First-principles data

compound  space group  case  functional  remark  net magnetic moment μ [μ_B/atom]
HfWTi2O8  Pmmm  -  SCAN  -  0.1
ZrMoMnOs  I-4m2  -  DFT-LDA  -  0.0
LiLaVO4  P4/nmm  spins ferromagnetic  r²SCAN+rVV10  doubtful: it relaxed to a cell whose proportions differ from the given one's by over 8%  0.1
CuFeSe2  P3m1  ε_biax = +1.5% in the (0001) plane  DFT (PBE)  -  1.0